Calculated properties

hexagonal Cu2ThH2 (P6/mmm), neutral vacancy on the Cu sublattice, supercell size: 30 atoms, reference: pure elements | DFT-r2SCAN | formation enthalpy: 0.57 eV
orthorhombic ordered W0.75Mo0.25(010) surface (Cmmm), 8.9 Å slab | DFT-r2SCAN (remark: doubtful: it includes the strain energy of another functional's geometry) | surface energy: 3.35 J m⁻²
α-CsCl(110) surface, 17.3 Å slab | DFT-PBEsol | ionisation energy: 5.45 eV [experiment: CsCl (Pm-3m): ionisation energy = 7.71 eV (photoelectric threshold)]
delta-WN (P-6m2), (11-20) surface, 4.3 Å film | DFT-PBE | N(E) within ~0.2 eV of E_F: 0.670 states/eV per atom
orthorhombic SnPbO2 (Pmm2), 2D sheet, number of layers: 1 | r2SCAN+rVV10 (remark: doubtful: it includes the strain energy of another functional's geometry) | formation enthalpy: -1.25 eV per atom
monoclinic ordered Sc0.6Ga0.4N (C2/m) | PET-OMat-S (machine-learned potential) | formation enthalpy: -1.15 eV per atom
hexagonal Cr2Hf (P63/mmc) | MACE-MPA-0 (machine-learned potential) | formation enthalpy: -0.09 eV per atom
monoclinic AlB2N3 (Cc) | DFT-r2SCAN | a-axis lattice constant: 4.604 Å | unit cell dimension b: 8.000 Å | c: 5.982 Å | ρ_calc: 2.811 g/cm^3 | nearest-neighbor distance averaged over all atoms: 1.514 Å | conventional unit cell angle β: 103.6 deg
orthorhombic ordered Si1.5Ge0.5C(100) surface (Imm2), 6.4 Å slab | PET-OMAD-S (machine-learned potential) | surface energy: 1.67 J m⁻²
hexagonal ZrSiC2(10-10) surface (P63mc), 5.7 Å slab | DFT-PBE | ionisation energy: 2.99 eV
Cd2SSe (P3m1), (11-20) surface, 6.4 Å film | HSE06@PBE | conduction band minimum below the vacuum level: 3.90 eV
CSi3 (P3m1) | RPBE | N(E) within ~0.4 eV of E_F: 0.217 states/eV per atom